{"compound": "CH3OH* → CH3O* + H* on acac-precovered Ru(0001) (2.5 acac/nm²)", "system": "1.59 nm² cell, acac: acetylacetonate", "method": "optB88-vdW//rev-vdW-DF2", "remark": "not checked against measurements", "reaction energy for separately adsorbed reactants and products [eV]": -0.53}
{"compound": "bulk solid phase of InF3", "space_group": "R-3c", "system": "etch reaction InF3(s) + 2 N2H4(g) → InF3(N2H4)2(g)", "method": "ωB97M-V//r2SCAN+rVV10", "remark": "only r2SCAN+rVV10 has a lab check's verdict", "total reaction energy per atom removed [eV]": 0.69}